At the r²SCAN level, vacancy-mediated tin diffusion on the silicon sublattice in 4H-SiC (path: the lowest for long-range travel within one plane, charge -2) (remark: a rival form or path lies close; the supercell may bias an open shell's anisotropy; not checked against measurements) shows a strain derivative of the migration barrier for biaxial strain in the (001) plane (tensile positive) of 23 meV/%, a smallest signed change in migration barrier per unit tensile strain over all orientations, uniaxial stress along [100] of -83 meV/% and a max. dE_m/dε over orientations (uniaxial stress ∥ [100], tensile ε > 0) of 176 meV/%.

According to r²SCAN, C migration by the vacancy mechanism in MgO in Fm-3m (path: the lowest for long-range travel, on O's site, paired with a vacancy of O, charge 0) (remark: a change of spin could lower the barrier; the supercell may bias an open shell's anisotropy; not checked against measurements) has a rate of change of the diffusion barrier with equibiaxial tensile strain in the (001) plane, lowest value over orientations of -186 meV/%, a biaxial strain sensitivity of the activation energy for migration, (001) plane, tension positive, signed maximum over orientations of -99 meV/%, a smallest signed change in migration barrier per unit tensile strain over all orientations, uniaxial stress along [110] of -147 meV/% and a max. dE_m/dε over orientations (uniaxial stress ∥ [110], tensile ε > 0) of -19 meV/%.

At the GGA-PBEsol level, Ti migration by the interstitial mechanism in HfSiO4 in I41/amd (path: the lowest for long-range travel along one line, charge +2) (remark: the supercell may bias an open shell's anisotropy; not checked against measurements) shows a strain derivative of the migration barrier for biaxial strain in the (001) plane (tensile positive) of -76 meV/%, a smallest signed change in migration barrier per unit tensile strain over all orientations, uniaxial stress along [100] of -43 meV/% and a max. dE_m/dε over orientations (uniaxial stress ∥ [100], tensile ε > 0) of -29 meV/%.

At the HSE level, Ti migration by the interstitial mechanism in HfO2 in Pca21 (path: the lowest for long-range travel along one line, charge +2) (remark: depends on the cell's size; a change of spin could lower the barrier; the supercell may bias an open shell's anisotropy; not checked against measurements) shows a strain derivative of the migration barrier for biaxial strain in the (001) plane (tensile positive) of -22 meV/% and a strain derivative of the migration barrier for uniaxial stress along [100] (tensile strain positive) of -8 meV/%.

At the GGA-PBEsol level, interstitial iron diffusion in hafnium zirconium oxide (HfZrO4) in Pc (an ordered alloy, path: the lowest for long-range travel along one line, charge 0) (remark: a rival form or path lies close; the supercell may bias an open shell's anisotropy; not checked against measurements) shows a strain derivative of the migration barrier for biaxial strain in the (001) plane (tensile positive) of -99 meV/% and a strain derivative of the migration barrier for uniaxial stress along [100] (tensile strain positive) of -57 meV/%.

According to r²SCAN, interstitial chromium diffusion in wurtzite AlN (path: the lowest for long-range travel within one plane, charge +3) (remark: a rival form or path lies close; the supercell may bias an open shell's anisotropy; not checked against measurements) has a strain derivative of the migration barrier for biaxial strain in the (001) plane (tensile positive) of -43 meV/%, a smallest signed change in migration barrier per unit tensile strain over all orientations, uniaxial stress along [100] of -99 meV/% and a max. dE_m/dε over orientations (uniaxial stress ∥ [100], tensile ε > 0) of 33 meV/%.

At the GGA-PBEsol level, interstitial ruthenium diffusion in cubic In2O3 (path: the lowest for long-range travel, charge +2) (remark: a change of spin could lower the barrier; the supercell may bias an open shell's anisotropy; not checked against measurements) shows a rate of change of the diffusion barrier with equibiaxial tensile strain in the (001) plane, lowest value over orientations of -154 meV/%, a biaxial strain sensitivity of the activation energy for migration, (001) plane, tension positive, signed maximum over orientations of -63 meV/%, a smallest signed change in migration barrier per unit tensile strain over all orientations, uniaxial stress along [110] of -79 meV/% and a max. dE_m/dε over orientations (uniaxial stress ∥ [110], tensile ε > 0) of 37 meV/%.

At the HSE level, interstitial palladium diffusion in hexagonal GaN (path: the lowest for long-range travel within one plane, charge +2) (remark: a change of spin could lower the barrier; a rival form or path lies close; the supercell may bias an open shell's anisotropy; not checked against measurements) shows a strain derivative of the migration barrier for biaxial strain in the (001) plane (tensile positive) of -21 meV/%, a smallest signed change in migration barrier per unit tensile strain over all orientations, uniaxial stress along [100] of -20 meV/% and a max. dE_m/dε over orientations (uniaxial stress ∥ [100], tensile ε > 0) of 19 meV/%.

At the HSE level, interstitial nickel diffusion in β-Ga2O3 (path: the lowest for long-range travel along one line, charge +2) (remark: a rival form or path lies close; the supercell may bias an open shell's anisotropy; not checked against measurements) shows a strain derivative of the migration barrier for biaxial strain in the (001) plane (tensile positive) of -78 meV/% and a strain derivative of the migration barrier for uniaxial stress along [100] (tensile strain positive) of -42 meV/%.

According to HSE, interstitial manganese diffusion in baddeleyite (ZrO2) (path: the lowest for long-range travel along one line, charge +3) (remark: a rival form or path lies close; the supercell may bias an open shell's anisotropy; not checked against measurements) has a strain derivative of the migration barrier for biaxial strain in the (001) plane (tensile positive) of 18 meV/% and a strain derivative of the migration barrier for uniaxial stress along [100] (tensile strain positive) of 61 meV/%.